At the r²SCAN, from the optical spectrum level, BeLiB (Pnma) shows a ħω_p (Drude) of 3.85 eV.

According to r²SCAN+rVV10, from the optical spectrum, Pt2CaSrP2 (P-3m1) has a ħω_p (Drude) of 5.24 eV.

According to r²SCAN, from the optical spectrum, HfB12 (Fm-3m) (wavelength: 633, thickness: 10) has a ħω_p (Drude) of 6.75 eV.

At the r²SCAN, from the optical spectrum level, Tc2WZr (Fm-3m) shows a ħω_p (Drude) of 4.12 eV.

According to r²SCAN, from the optical spectrum, orthorhombic PdSi has a ħω_p (Drude) of 5.46 eV.

At the PBEsol, from the optical spectrum level, YB5C (P4mm) (wavelength: 633, thickness: 10) shows a ħω_p (Drude) of 5.89 eV.

According to r²SCAN, from the optical spectrum, Th3Ru (I-42m) has a ħω_p (Drude) of 2.38 eV.

At the r²SCAN, from the optical spectrum level, Li15Cu8Sn6 (R-3m) shows a ħω_p (Drude) of 5.16 eV.